crystal & theory & remark & refractive index at a wavelength of 1550 nm \\
\hline
melt-quenched amorphous Ge$_{45}$S$_{35}$Sb$_{20}$ & r2SCAN with HSE06's shift & a learned potential made the glass & 4.157 \\